Relaxed structures from a DFT study of interstitial F near the interface of amorphous Al2O3 on amorphous InGaZn4O7

They can include metastable forms and reference structures, such as a clean host or a free molecule. Learned potentials proposed many of the starting structures, and made any amorphous part.

A periodic cell (Al52FGa11In11O155Zn44, charge +1), relaxed in HSE06:
274
Lattice="11 0 0 0 11 0 0 0 25.5228" pbc="T T T"
Zn 0.572 1.362 0.121
O 5.516 3.928 0.146
O 8.563 7.757 0.137
Al 10.701 4.594 0.286
Zn 5.106 8.648 0.318
Zn 2.24 7.018 0.368
Zn 10.516 7.912 0.36
Ga 6.647 0.493 0.466
O 7.006 9.723 0.536
In 7.571 5.83 0.635
O 3.222 8.872 0.74
Zn 8.622 2.307 1.368
O 3.001 5.614 1.378
O 6.024 7.203 1.383
O 3.953 1.869 1.627
O 10.443 1.558 1.768
O 7.77 3.985 2.03
O 6.872 1.359 2.073
O 10.877 4.474 2.074
O 0.899 7.599 2.059
In 7.752 8.454 2.072
In 5.726 3.192 2.219
Zn 4.474 6.517 2.327
Zn 1.375 5.686 2.53
O 8.687 6.598 2.537
Zn 2.384 8.909 2.57
Zn 10.686 10.9 2.732
O 9.538 9.349 2.928
Ga 3.066 0.968 2.986
O 1.674 10.695 2.987
Zn 0.341 2.79 3.107
O 4.88 4.871 3.264
Zn 10.486 7.667 3.461
In 8.942 4.813 3.597
O 3.805 7.906 3.574
O 6.967 9.57 3.612
O 4.395 0.012 3.798
Zn 6.312 0.632 3.816
O 2.185 2.44 3.757
O 5.535 2.535 4.324
O 1.964 5.439 4.41
Zn 5.296 8.923 4.394
O 10.208 3.385 4.641
In 3.465 3.843 4.577
Ga 8.646 9.98 4.581
O 10.272 0.145 4.748
Zn 5.772 5.692 4.79
O 0.935 8.381 4.802
O 9.966 6.305 5.001
Zn 2.613 7.29 5.014
Zn 1.055 10.339 5.036
O 7.671 0.408 5.327
O 7.589 4.984 5.25
O 6.357 7.343 5.518
Zn 4.238 0.449 5.684
In 0.386 4.809 5.693
O 8.911 8.616 5.812
Zn 9.403 1.524 5.904
Ga 8.128 6.822 5.881
O 4.649 4.617 6.048
O 2.378 0.192 6.168
In 6.439 3.196 6.158
O 5.071 9.714 6.158
In 10.77 7.921 6.514
O 1.754 3.564 6.678
O 3.241 7.683 6.794
Zn 6.611 10.787 6.865
O 5.348 1.437 6.984
Zn 1.5 1.639 6.999
O 8.174 2.43 7.14
Zn 5.289 8.077 7.157
O 0.537 6.13 7.392
Zn 2.763 9.554 7.384
O 10.679 1.437 7.579
O 0.77 9.342 7.551
O 8.692 6.799 7.715
Zn 4.686 5.104 7.927
O 6.244 4.006 8.189
Zn 2.295 6.779 8.186
O 6.782 9.683 8.429
Zn 4.209 1.149 8.537
Ga 1.927 3.815 8.524
O 5.611 6.744 8.496
Zn 9.673 2.793 8.566
Zn 0.02 10.775 8.555
Zn 6.967 2.309 8.783
Zn 7.312 5.561 8.835
O 2.534 2.098 8.861
Zn 10.232 5.646 8.896
O 3.83 10.262 8.864
In 8.279 8.45 9.032
O 3.103 5.104 9.056
O 8.785 4.386 9.423
O 0.396 3.995 9.499
O 9.53 10.001 9.657
O 2.394 7.689 9.84
O 5.661 1.33 9.902
O 8.551 1.931 10.086
Zn 5.716 10.215 10.068
O 1.161 10.948 10.171
O 10.48 6.977 10.282
O 7.553 7.06 10.386
Zn 5.539 7.261 10.355
In 2.86 9.582 10.615
Ga 8.56 0.232 10.755
In 2.086 1.694 10.931
Ga 1.119 7.197 11.015
Ga 8.356 3.572 11.148
Zn 3.495 5.058 11.081
O 4.77 8.832 11.208
Zn 10.887 9.918 11.256
Ga 5.342 2.369 11.381
O 3.659 3.142 11.428
O 6.544 3.789 11.373
O 7.21 10.234 11.353
Zn 0.239 4.406 11.487
Zn 9.027 6.898 11.654
O 3.33 0.258 11.792
O 4.92 6.124 11.863
O 9.387 4.923 12.013
O 1.721 5.719 12.026
O 1.139 8.721 12.028
O 0.597 2.586 12.116
O 9.74 0.123 12.185
Zn 6.225 5.099 12.85
O 8.489 2.451 12.858
Zn 4.823 7.861 12.946
O 5.563 1.406 13.005
Ga 10.165 1.707 13.013
O 9.279 8.243 13.013
Zn 7.814 9.508 13.031
Al 3.993 0.543 13.362
Zn 0.057 8.454 13.729
Al 2.151 6.092 13.822
O 3.138 7.574 13.886
Zn 9.152 4.964 13.977
Ga 7.129 1.957 14.068
Zn 1.431 2.76 14.137
Zn 4.29 3.26 14.147
O 6.361 8.487 14.136
O 3.081 1.743 14.157
O 6.278 3.605 14.304
O 2.623 4.458 14.327
O 7.518 5.901 14.313
O 4.206 10.085 14.383
O 0.074 1.265 14.481
O 10.572 3.901 14.464
O 0.629 6.732 14.503
O 7.261 10.889 14.548
F 4.949 5.558 14.626
O 1.28 9.668 14.78
Al 2.884 8.963 14.945
Al 5.801 9.996 15.23
Al 7.24 7.436 15.297
Al 0.341 10.95 15.549
Al 6.363 4.95 15.613
O 7.998 1.94 15.79
O 9.692 10.216 15.866
Al 8.251 0.236 16.016
O 4.42 3.38 16.139
Al 10.779 3.863 16.165
Al 2.886 4.311 16.23
O 1.452 3.242 16.34
O 2.406 6.043 16.315
Al 0.711 6.651 16.263
O 8.711 7.555 16.347
O 6.148 6.595 16.448
O 5.412 0.366 16.513
O 3.171 8.527 16.647
O 6.418 9.088 16.648
O 7.742 4.451 16.71
O 10.477 5.523 16.795
O 0.371 8.227 17.038
Al 9.7 8.854 17.018
O 0.82 0.512 17.072
Al 4.822 1.954 17.1
O 9.934 2.946 17.309
Al 8.069 2.754 17.443
Al 3.582 6.857 17.507
Al 1.544 1.962 17.61
Al 8.781 5.668 17.552
O 7.847 0.095 17.723
O 3.267 1.558 17.902
Al 6.449 7.709 17.926
Al 1.856 8.788 17.922
Al 6.187 10.457 17.957
O 6.229 2.586 18.061
O 3.043 4.362 18.118
O 4.218 5.191 18.081
O 7.687 6.64 18.602
O 2.288 7.238 18.611
O 4.885 7.296 18.745
O 9.542 9.495 18.662
O 2.279 10.149 18.876
O 1.09 2.894 19.045
O 8.765 2.014 19.082
Al 10.179 3.167 19.148
O 9.167 4.692 19.083
O 6.306 9.117 19.127
Al 9.002 0.246 19.228
O 5.163 0.321 19.265
Al 3.391 0.467 19.29
Al 5.806 3.124 19.681
Al 2.466 4.065 19.843
Al 5.099 5.942 19.942
O 6.412 4.746 20.007
O 1.064 5.354 20.047
Al 8.105 5.693 20.141
O 0.744 8.516 20.101
Al 10.011 8.585 20.074
O 4.011 3.009 20.184
O 10.709 0.351 20.259
Al 1.986 6.995 20.328
O 9.327 7.068 20.437
Al 5.093 8.588 20.402
Al 1.209 10.238 20.445
O 3.531 5.538 20.619
O 7.867 10.881 20.562
Al 6.191 0.319 20.823
O 2.492 0.488 20.815
O 3.337 8.315 20.929
O 10.441 3.127 20.985
O 6.074 2.077 21.105
O 5.872 7.12 21.127
Al 0.429 4.509 21.42
O 5.319 9.964 21.554
Al 10.753 1.517 21.665
O 9.581 9.242 21.661
Al 4.491 2.565 21.864
O 2.078 3.853 21.889
O 8.376 5.586 21.988
O 1.824 6.678 22.114
Al 9.055 7.325 22.169
Al 8.459 10.528 22.23
O 0.98 10.127 22.363
Al 3.286 5.346 22.468
Al 2.392 0.356 22.59
O 9.277 1.166 22.559
Al 3.02 8.076 22.698
O 4.053 1.127 22.761
O 4.717 4.065 22.803
O 6.861 0.319 22.95
O 1.109 1.672 22.888
O 10.736 4.903 22.985
Al 5.999 7.218 22.993
O 7.652 7.965 22.956
O 4.233 6.81 23.112
Al 8.911 4.634 23.334
O 10.454 7.532 23.265
Al 5.103 10.53 23.311
O 7.539 3.405 23.381
Al 10.637 9.345 23.352
O 3.293 9.841 23.434
Al 7.896 1.686 23.517
Al 0.836 6.393 23.64
Al 1.659 3.289 23.69
O 8.982 9.964 23.897
Al 6.039 4.25 23.989
O 2.277 5.074 24.009
O 5.77 8.862 24.033
O 6.575 5.897 24.159
O 1.982 7.869 24.191
Al 7.708 8.891 24.511
O 3.038 2.745 24.677
Al 2.147 9.576 24.948
O 5.064 0.392 25.041
O 0.416 3.187 25.038
O 9.071 4.747 25.116
O 0.328 9.54 25.061
O 7.997 1.491 25.238
O 2.188 0.34 25.387
O 0.368 6.164 25.399
Al 3.643 1.353 25.481
Zn 3.552 4.392 25.517

A periodic cell (Al52FGa11In11O155Zn44, charge +3), relaxed in HSE06:
274
Lattice="11 0 0 0 11 0 0 0 25.5228" pbc="T T T"
Zn 3.573 4.395 0.025
Zn 0.589 1.379 0.163
O 5.535 3.927 0.152
O 8.595 7.779 0.164
Al 10.724 4.601 0.319
Zn 2.252 7.036 0.406
Zn 10.545 7.92 0.408
Zn 5.126 8.682 0.391
Ga 6.678 0.524 0.489
O 7.043 9.758 0.571
In 7.608 5.85 0.669
O 3.238 8.893 0.775
Zn 8.645 2.337 1.378
O 3.02 5.621 1.394
O 6.051 7.224 1.409
O 3.961 1.914 1.641
O 10.453 1.577 1.787
O 7.783 4.007 2.04
O 6.899 1.392 2.088
O 10.889 4.484 2.103
O 0.913 7.608 2.06
In 7.771 8.466 2.104
In 5.74 3.211 2.235
Zn 4.495 6.525 2.336
Zn 1.39 5.693 2.544
O 8.713 6.609 2.548
Zn 2.392 8.919 2.611
Zn 10.699 10.909 2.735
O 9.555 9.357 2.944
Ga 3.079 0.985 2.987
O 1.687 10.716 2.982
Zn 0.353 2.798 3.135
O 4.908 4.885 3.277
Zn 10.507 7.677 3.466
In 8.956 4.826 3.612
O 3.823 7.907 3.585
O 6.98 9.576 3.64
O 4.422 0.011 3.765
Zn 6.345 0.623 3.803
O 2.195 2.45 3.772
O 5.509 2.522 4.345
O 1.971 5.457 4.417
Zn 5.282 8.961 4.399
In 3.47 3.867 4.57
Ga 8.675 9.994 4.596
O 10.293 0.161 4.748
O 10.215 3.398 4.669
Zn 5.777 5.744 4.803
O 0.986 8.408 4.776
O 9.977 6.332 5.008
Zn 2.649 7.284 5.032
Zn 1.091 10.375 5.033
O 7.681 0.41 5.335
O 7.592 5.01 5.253
O 6.385 7.382 5.541
Zn 4.295 0.546 5.632
In 0.393 4.845 5.703
O 8.95 8.639 5.835
Zn 9.413 1.559 5.862
Ga 8.157 6.852 5.88
O 4.65 4.65 6.039
O 2.434 0.266 6.123
In 6.442 3.235 6.132
O 4.992 9.737 6.169
In 10.827 7.981 6.488
O 1.779 3.607 6.672
O 3.279 7.662 6.813
Zn 6.605 10.753 6.838
Zn 1.508 1.686 6.931
O 5.399 1.442 7.009
O 8.176 2.448 7.11
Zn 5.353 8.09 7.178
Zn 2.892 9.589 7.259
O 0.532 6.189 7.397
O 10.701 1.463 7.535
O 0.866 9.4 7.491
O 8.654 6.796 7.724
Zn 4.639 5.101 7.918
O 6.195 3.985 8.176
Zn 2.293 6.825 8.207
O 6.751 9.566 8.358
Zn 4.191 1.182 8.511
Zn 9.676 2.822 8.473
Ga 1.926 3.836 8.515
O 5.581 6.718 8.522
Zn 0.057 10.799 8.48
Zn 6.923 2.262 8.686
Zn 7.261 5.567 8.725
O 3.854 10.279 8.842
O 2.531 2.123 8.874
Zn 10.194 5.715 8.858
O 3.078 5.133 9.088
In 8.28 8.41 9.076
O 8.753 4.417 9.284
O 0.353 4.029 9.417
O 9.513 10.039 9.569
O 5.669 1.315 9.881
O 2.251 7.721 9.875
Zn 5.645 10.156 9.954
O 8.572 1.948 10.063
O 1.165 10.955 10.147
O 10.315 7.046 10.298
O 7.503 7.044 10.443
Zn 5.519 7.213 10.383
In 2.841 9.585 10.54
Ga 8.502 0.226 10.644
In 2.1 1.688 10.936
Ga 8.352 3.624 10.942
Ga 0.968 7.224 11.032
Zn 3.446 5.065 11.104
O 4.709 8.781 11.179
Zn 10.849 9.98 11.155
O 7.152 10.213 11.218
Ga 5.326 2.348 11.343
O 6.575 3.728 11.347
O 3.659 3.144 11.433
Zn 0.264 4.337 11.374
O 3.375 0.233 11.732
Zn 8.93 6.828 11.733
O 9.422 4.839 11.878
O 0.513 2.516 12.044
O 1.624 5.716 11.976
O 4.892 6.078 11.951
O 0.879 8.713 12.081
O 9.585 0.043 12.168
Zn 6.285 5.051 12.731
Zn 4.744 7.86 12.937
Zn 7.62 9.59 12.941
O 5.52 1.466 13.049
Ga 10.11 1.604 12.95
O 8.501 2.54 13.064
Al 3.953 0.517 13.335
O 8.888 8.081 13.309
Zn 10.805 8.518 13.735
Zn 9.211 4.455 13.771
Al 1.983 6.113 13.764
O 3.028 7.557 13.842
O 2.961 1.723 14.017
Ga 7.053 1.964 14.121
Zn 1.362 2.758 14.142
Zn 4.217 3.189 14.12
O 7.72 5.692 14.071
O 6.325 8.431 14.063
O 6.148 3.739 14.332
O 2.728 4.572 14.255
O 4.139 10.049 14.346
O 0.456 6.801 14.383
O 10.998 1.292 14.452
O 10.823 4.007 14.529
O 7.16 10.861 14.546
Al 7.749 7.425 14.776
O 1.135 9.692 14.75
Al 2.736 8.975 14.852
Al 5.745 9.861 15.204
Al 6.77 4.949 15.51
Al 0.298 0.028 15.562
O 7.85 1.876 15.858
F 4.212 5.877 16.005
O 8.998 7.728 16.039
O 9.651 10.385 15.978
Al 8.068 0.155 16.084
O 4.28 3.208 16.112
Al 2.941 4.424 16.086
O 6.608 6.59 16.066
Al 0.319 6.758 16.131
Al 10.904 3.917 16.248
O 1.569 3.283 16.379
O 1.876 5.943 16.37
O 5.329 0.256 16.546
O 3.049 8.484 16.532
O 6.434 9.047 16.634
O 7.778 4.32 16.787
O 10.313 5.514 16.807
O 0.952 0.563 17.024
Al 9.724 8.955 17.022
Al 4.841 1.891 17.104
O 0.36 8.27 17.104
Al 3.225 6.773 17.189
O 9.981 2.943 17.314
Al 8.084 2.644 17.486
Al 1.675 1.992 17.608
Al 6.486 7.498 17.616
Al 8.792 5.475 17.673
O 7.702 10.984 17.817
Al 1.867 8.812 17.923
O 3.353 1.576 18.031
Al 6.034 10.272 17.968
O 6.234 2.534 18.103
O 3.36 4.787 18.084
O 4.754 4.916 18.199
O 4.965 6.342 18.407
O 7.741 6.614 18.521
O 2.516 7.35 18.656
O 9.519 9.488 18.695
O 5.696 8.67 18.887
O 2.274 10.163 18.887
O 1.206 2.979 19.017
O 8.808 1.941 19.063
Al 8.947 0.18 19.248
Al 10.248 3.096 19.15
O 9.207 4.621 19.19
Al 3.424 0.413 19.343
O 5.186 0.141 19.367
Al 5.849 3.143 19.701
Al 2.546 4.128 19.852
O 1.157 5.394 20.03
O 6.54 4.736 20.139
O 0.773 8.502 20.095
Al 10.042 8.58 20.087
O 4.063 3.096 20.178
Al 8.192 5.68 20.212
Al 5.256 5.916 20.243
O 10.723 0.335 20.271
Al 2.033 7.043 20.34
O 9.318 7.082 20.448
Al 5.013 8.674 20.546
Al 1.221 10.239 20.47
O 7.822 10.777 20.576
O 3.612 5.587 20.661
O 2.515 0.477 20.848
Al 6.206 0.349 20.938
O 10.532 3.102 20.96
O 3.317 8.362 20.988
O 6.072 2.098 21.115
O 5.904 7.231 21.173
Al 0.493 4.512 21.399
O 5.347 9.975 21.65
Al 10.785 1.499 21.68
O 9.608 9.235 21.676
Al 4.484 2.609 21.882
O 2.143 3.874 21.881
O 8.413 5.628 22.044
O 1.85 6.689 22.13
Al 9.07 7.366 22.203
Al 8.478 10.514 22.252
O 0.996 10.132 22.383
O 9.278 1.171 22.527
Al 3.3 5.372 22.513
Al 2.41 0.37 22.626
O 4.078 1.149 22.763
O 4.76 4.115 22.8
Al 3.011 8.099 22.761
O 6.876 0.354 22.945
O 1.132 1.69 22.898
O 10.781 4.888 22.966
O 7.667 8.015 22.992
O 4.256 6.849 23.13
Al 6.017 7.281 23.104
O 10.477 7.54 23.285
O 7.575 3.43 23.384
Al 8.96 4.645 23.363
Al 10.67 9.354 23.395
Al 5.111 10.558 23.389
Al 7.927 1.709 23.525
O 3.306 9.865 23.477
Al 1.671 3.306 23.71
Al 0.852 6.395 23.662
O 9.014 9.991 23.915
Al 6.074 4.272 24.012
O 2.291 5.088 24.025
O 5.786 8.893 24.099
O 6.59 5.927 24.198
O 1.987 7.885 24.227
Al 7.749 8.926 24.565
O 3.073 2.767 24.662
Al 2.163 9.602 25
O 5.087 0.426 25.07
O 0.441 3.2 25.059
O 9.101 4.759 25.135
O 0.347 9.559 25.097
O 8.025 1.51 25.243
O 2.209 0.373 25.403
O 0.385 6.167 25.413
Al 3.661 1.39 25.503
